Calculated properties

We ran PET-OMAD-S (machine-learned potential) on the point defect Cu_Au in Heusler ZrAu₂In (1 in 16) and found that its substitution energy is 0.63 eV.

When the point defect Be_Cd in cadmium cyanamide (R3̄m) (1 in 13) is calculated with HSE06 hybrid DFT (remark: doubtful: it includes the strain energy of another functional's geometry), the substitution energy is -1.18 eV.